Calculations on Ti6Ge5 in Ibam with r²SCAN yield a total magnetic moment per atom of 0.00 μ_B/atom.

Calculations on Ga2TeF4 in P2_1/c with r²SCAN+rVV10 yield a formation energy per atom of -2.27 eV/atom.

Calculations on CaAg4O3 in P-1 with r²SCAN yield a D_calc of 6.50 g/cc, an energy above the convex hull of competing phases of 46 meV/atom, a cohesive energy of 3.65 eV/atom and a DOS at the Fermi level of 0.06 per eV per atom.

With r²SCAN, we obtain for Ba2OsC2 in Cmcm a D_calc of 6.82 g/cc, an energy above the convex hull of competing phases of 189 meV/atom, a cohesive energy of 5.39 eV/atom and a DOS at the Fermi level of 0.40 per eV per atom.

With r²SCAN+rVV10, we obtain for Y2Zn2Se5 in P42/nmc a D_calc of 5.41 g/cc and a cohesive energy of 4.40 eV/atom.

Calculations on 1T-NbTe2 with r²SCAN+DMFT at 600 K with a fixed double counting yield a DMFT magnetic-ion character of the band-edge states (lesser of the two edge values, 0 if there is no gap or a broad band defines it) of 0.00 %.

Calculations on Mg3MnVO5 in Cm with r²SCAN+U yield a D_calc of 4.39 g/cc and an energy above the convex hull of competing phases of 38 meV/atom.

Calculations on K2O in I41/amd with r²SCAN yield a bulk elastic modulus of 21 GPa.